{"formula": "ordered Hf0.5Zr0.5O2", "sg": "Pc", "case": "Ti–H complex (Ti_Hf–H_i), polar orthorhombic phase, Hf and Zr in alternate (001) planes, charge -2, spin 1/2, about C1 symmetry, nucleus: O with 1 Ti at 2.05 Å, 2 Zr at 2.06 to 2.09 Å and 1 H at 2.32 Å, 2.05 Å from the atom with the most spin", "xc": "HSE06", "isotropic ¹⁷O hyperfine constant A_iso [MHz]": 3.45, "electron–nuclear dipolar coupling constant T for ¹⁷O (A∥ = A_iso + 2T) [MHz]": -0.93, "quadrupolar coupling constant χ of oxygen-17 [MHz]": 1.35, "asymmetry parameter of the electric-field-gradient (EFG) tensor": 0.55, "N↑ − N↓ in the atom's Voronoi cell [electrons]": -0.003, "s-orbital spin population in the atom's PAW sphere [electrons]": -0.001}